Simulation summary

GdBi2O4Cl (P4/mmm), biaxial ε∥ = -1%, (001) plane; DFT-PBEsol; lowest zone-center optical phonon frequency (negative if imaginary): 57.29 cm^-1
Pb3SnS2Se2 (Pmm2); SOGGA; lowest zone-center optical phonon frequency (negative if imaginary): -88.79 cm^-1
Ti7InN2 (Fm-3m); MACE-MPA-0 (machine-learned potential); lowest zone-center optical phonon frequency (negative if imaginary): 54.09 cm^-1
C5H12Cl2N4OZn (P-1), at 6 GPa; PET-OMat-S+D3(BJ) (machine-learned potential); lowest zone-center optical phonon frequency (negative if imaginary): 59.54 cm^-1